TiMo3Ga2C2 (P3m1); SevenNet-l3i5 (machine-learned potential); shear modulus (Hill average): 65.61 GPa; Young's modulus (Hill average): 175.8 GPa; elastic constant C11: 257.3 GPa; elastic constant C12: 127.3 GPa; elastic constant C13: 150.5 GPa; elastic constant C33: 286.1 GPa
WRu2Ir (Cmcm); HSE06; computed band gap: 0.00 eV
Mn3Fe5 (R32); MEAM (force field); shear modulus (Hill average): 68.79 GPa; Young's modulus (Hill average): 179.1 GPa; highest zone-centre vibration of the computed cell: 292.9 cm⁻¹; Poisson's ratio (Hill average): 0.301; longitudinal speed of sound in a polycrystal: 5.665 km/s; transverse speed of sound in a polycrystal: 3.020 km/s
SrLa2PbO6 (R-3); r2SCAN+rVV10; hole mass (harmonic mean over directions): 1.112 m_e
AlGaAsSb (Cc); HISS; volume: 25.4 Å³/atom
CdBe3SeTe3 (Amm2); PET-OMat-S+D3(BJ) (machine-learned potential); shear modulus (Hill average): 27.95 GPa; Young's modulus (Hill average): 72.09 GPa; Poisson's ratio (Hill average): 0.290; longitudinal speed of sound in a polycrystal: 4.205 km/s; transverse speed of sound in a polycrystal: 2.288 km/s; elastic Debye temperature: 265.8 K
alpha′-Ag3In (Pm-3m), +1% uniaxial strain along [111]; r2SCAN; density of states within about 0.2 eV of the Fermi level: 0.290 states/eV per atom; mean Fermi velocity: 12.67 10⁵ m/s
LiHTe (Ama2); HSE06; energy of formation: -0.49 eV/atom